First-principles data

Formula & Symmetry & Method & Remark & E$_{mix}$ (ref. PbMgAsO$_{4}$F and PbMgAsO$_{4}$Cl, both C2/c) [meV/atom] \\
\hline
Pb$_{2}$Mg$_{2}$As$_{2}$O$_{8}$ClF & C2, no. 5 & DFT-PBEsol & doubtful: the cell and its end members may not have kept one structure & 9.813 \\